DFT results

Task: estimate the r²SCAN+rVV10 result for Ba2In4AsP3 [P3m1].
Answer: density 5.30 g/cm³, energy above competing phases 10 meV/atom and cohesive energy 3.64 eV/atom

Q: What does hybrid DFT (HSE06) give for WSb2O8 [Pc]?
A: The theoretical least direct gap is 2.88 eV.

Q: What does r²SCAN+DMFT at 600 K with no U on the anions give for MgTaV2O6 [P1] (double counting: following, bands: r2scan, kelvin: 600, wavelength: 633)?
A: The reflectance at 633 nm by DMFT is 16 %, the absorption coefficient at 633 nm by DMFT is 4.4 per μm, the photon energy at which an insulator's absorption reaches 5 per μm by DMFT is 2.2 eV and the solar absorptance of a 200 nm film by DMFT is 46 %.

Task: estimate the r²SCAN+rVV10 result for Ge13Te10S3 [R3].
Answer: bulk modulus 36 GPa

Q: What does DFT (r2SCAN) give for Na2TaNbO4 [P-6m2]?
A: The energy of formation is -2.44 eV per atom.

Task: estimate the DFT (r2SCAN) result for Zr2NbBeB5 [Amm2].
Answer: plasma energy in r2SCAN 3.47 eV, resistivity at 300 K of a square wire 8 nm wide in r2SCAN 38.6 μΩ cm, phonon-limited resistivity at 77 K by Ziman's formula in r2SCAN 0.59 μΩ cm, Drude lifetime of the electrons at 300 K in r2SCAN 42.6 fs, rise of the phonon-limited resistivity with temperature at 300 K in r2SCAN 0.488 % per K and ratio of the highest to the lowest resistivity by direction in r2SCAN 1.43

Q: What does Boltzmann equation in PET-OMat, on a structure that the potential relaxed and DFT didn't give for BaHfV2O6 [Cmc21] (temperature: 300)?
A: The share of the lattice thermal conductivity that is tunnelling between modes at 300 K by the Boltzmann equation in a learned potential is 10.55 %, the share of the heat-carrying phonons' scattering that is by four-phonon collisions at 300 K by the Boltzmann equation in a learned potential is 6.4 %, the free path beyond which half of the heat is carried at 300 K by the Boltzmann equation in a learned potential is 12.2 nm, the lattice thermal conductivity along a at 300 K by the Boltzmann equation in a learned potential is 3.35 W/(m K), the lattice thermal conductivity along b at 300 K by the Boltzmann equation in a learned potential is 3.01 W/(m K) and the lattice thermal conductivity along c at 300 K by the Boltzmann equation in a learned potential is 1.78 W/(m K).

Task: estimate the DFT (r2SCAN) result for Pb4Sn2TaAsO13 [C2] (temperature: 300).
Answer: lattice thermal conductivity in its best direction at 300 K by the Boltzmann equation in r2SCAN 1.01 W/(m K), mean lattice thermal conductivity with one isotope of each element at 300 K by the Boltzmann equation in r2SCAN 0.96 W/(m K), share of the heat-carrying phonons' scattering that is by four-phonon collisions at 300 K by the Boltzmann equation in r2SCAN 18.5 %, free path beyond which half of the heat is carried at 300 K by the Boltzmann equation in r2SCAN 1.0 nm, lattice thermal conductivity along a at 300 K by the Boltzmann equation in r2SCAN 0.99 W/(m K) and lattice thermal conductivity along b at 300 K by the Boltzmann equation in r2SCAN 0.90 W/(m K)

Q: What does r²SCAN0 give for LuY(BO3)2 [R-3]?
A: The volume is 11.5 Å³ per atom.

Q: What does DFT (r2SCAN) give for YAlTiO5 [C2/c]?
A: The electronic permittivity by r2SCAN is 4.35.

Q: What does DFT (r2SCAN) give for Zn2Ge3O8 [P4332]?
A: The theoretical band gap is 3.35 eV.

Task: estimate the r²SCAN with independent particles and HSE06's gap, at long wavelengths result for Ca2AgCuO4 [Cmce].
Answer: long-wave birefringence by independent particles 1.758 and long-wave refractive index by independent particles 3.11

Task: estimate the a model fitted to full electron-phonon transport (PBEsol, on bands fitted to HSE06's) result for Rb2Sn2O3 [Pmmn].
Answer: best power factor with holes, as a mean over directions, by a model fitted to full matrix elements 3.1 μW/(cm K²)

Q: What does DFT (r2SCAN) give for the (110) face of InSnTaO6 [P42nm]?
A: The ionization potential is 6.80 eV.

Q: What does DFT (r2SCAN) give for CaAl3 [R-3m]?
A: The energy of formation is -0.26 eV per atom.

Task: estimate the DFT (LDA) result for NaPt2Be2 [I4/mmm].
Answer: volume 14.5 Å³ per atom